DFT results

According to r²SCAN+rVV10, Rb2Ge2O5 in No. 167 has a D_calc of 3.83 g/cm³, a signed distance to the hull of all other phases (positive above) of 30 meV/atom and an E_coh of 4.60 eV atom⁻¹.

According to r²SCAN+D4, Nb2O2Br3Cl in P1 has a D_calc of 4.48 g/cm³ and a signed distance to the hull of all other phases (positive above) of 4 meV/atom.

At the r²SCAN+rVV10 level, CaGeTe2 in No. 6 shows a D_calc of 5.00 g/cm³, a signed distance to the hull of all other phases (positive above) of 47 meV/atom and an E_coh of 3.77 eV atom⁻¹.

At the r²SCAN level, Y2MgGa2 in No. 127 shows a D_calc of 4.87 g/cm³, a signed distance to the hull of all other phases (positive above) of 20 meV/atom, an E_coh of 3.77 eV atom⁻¹ and a DOS(E_F) of 0.56 per eV per atom.

As measured, ZrTe3 (P21/m) has a density of 6970 kg/m³. According to r²SCAN+D4, ZrTe3 in No. 11 has a D_calc of 6.58 g/cm³, a signed distance to the hull of all other phases (positive above) of -10 meV/atom and a DOS(E_F) of 0.30 per eV per atom.

According to r²SCAN+rVV10, CuTh2N3 in No. 71 has a D_calc of 9.49 g/cm³ and an E_coh of 6.59 eV atom⁻¹.

According to r²SCAN, YbCoH3 in No. 221 has a D_calc of 9.05 g/cm³, a signed distance to the hull of all other phases (positive above) of 2 meV/atom and an E_coh of 3.28 eV atom⁻¹.

Experiment gives K3Na(SO4)2 (P-3m1) a density of 2.7 g/cm³ (glaserite (aphthitalite)). According to r²SCAN, K3Na(SO4)2 in No. 164 has a D_calc of 2.73 g/cm³, a signed distance to the hull of all other phases (positive above) of -4 meV/atom and an E_coh of 4.34 eV atom⁻¹.

According to r²SCAN, Dy2O2Te in No. 139 has a D_calc of 8.46 g/cm³ and a signed distance to the hull of all other phases (positive above) of -127 meV/atom.

At the r²SCAN+rVV10 level, SnPo in Fm-3m shows a D_calc of 8.07 g/cm³, an E_coh of 3.10 eV atom⁻¹ and a DOS(E_F) of 0.015 per eV per atom.

As measured, Zr2SnC (P63/mmc) has a density of 7.2 g/cm³ (theoretical density from lattice parameters). At the r²SCAN level, Zr2SnC MAX phase shows a D_calc of 7.19 g/cm³, a signed distance to the hull of all other phases (positive above) of -17 meV/atom, an E_coh of 6.44 eV atom⁻¹ and a DOS(E_F) of 0.38 per eV per atom.

According to r²SCAN+rVV10, BaIn2Po4 in No. 82 has a D_calc of 7.01 g/cm³, a signed distance to the hull of all other phases (positive above) of 59 meV/atom and an E_coh of 3.17 eV atom⁻¹.

According to r²SCAN, BaHfN2 in No. 129 has a D_calc of 7.97 g/cm³, a signed distance to the hull of all other phases (positive above) of -115 meV/atom and an E_coh of 6.07 eV atom⁻¹.

At the r²SCAN level, MgPdCuSi in No. 216 shows a D_calc of 6.68 g/cm³, an E_coh of 3.93 eV atom⁻¹ and a DOS(E_F) of 0.245 per eV per atom.

According to r²SCAN, Ca2SnO4 in Pbam has a D_calc of 4.79 g/cm³, a signed distance to the hull of all other phases (positive above) of -26 meV/atom and an E_coh of 5.42 eV atom⁻¹.

According to r²SCAN+rVV10, BaCd2P2 in No. 164 has a D_calc of 5.56 g/cm³, a signed distance to the hull of all other phases (positive above) of -85 meV/atom and an E_coh of 3.15 eV atom⁻¹.

When MoB2 (AlB2 type, P6/mmm) is measured, the density is 7780 kg/m³. When MoB2 (phase not stated) is measured, the cohesive energy is 446.1 kcal/mol (derived from formation enthalpy at 298 K). According to r²SCAN, MoB2 in No. 194 has a D_calc of 6.84 g/cm³, an E_coh of 6.35 eV atom⁻¹ and a DOS(E_F) of 0.168 per eV per atom.

According to r²SCAN+rVV10, CsSrPSeS3 in No. 62 has a D_calc of 3.68 g/cm³ and an E_coh of 3.95 eV atom⁻¹.

According to optB86b-vdW, HfTaSe4 in No. 10 has a D_calc of 8.08 g/cm³, a signed distance to the hull of all other phases (positive above) of 34 meV/atom and a DOS(E_F) of 0.34 per eV per atom.

According to r²SCAN, NbPO5 in No. 10 has a D_calc of 3.28 g/cm³, a signed distance to the hull of all other phases (positive above) of 44 meV/atom and an E_coh of 6.08 eV atom⁻¹.

At the r²SCAN+rVV10 level, Ge2SeBr2 in No. 31 shows a D_calc of 4.57 g/cm³, a signed distance to the hull of all other phases (positive above) of 68 meV/atom and an E_coh of 3.12 eV atom⁻¹.

At the r²SCAN level, SrGa2Sn2 in I4/mmm shows a D_calc of 5.78 g/cm³, an E_coh of 3.11 eV atom⁻¹ and a DOS(E_F) of 0.349 per eV per atom.

According to r²SCAN+rVV10, Cs2TeI2Cl4 in No. 12 has a D_calc of 4.07 g/cm³, a signed distance to the hull of all other phases (positive above) of 47 meV/atom and an E_coh of 2.70 eV atom⁻¹.

According to r²SCAN, Sr3BiBr3 in No. 221 has a D_calc of 4.35 g/cm³, a signed distance to the hull of all other phases (positive above) of 15 meV/atom and an E_coh of 3.63 eV atom⁻¹.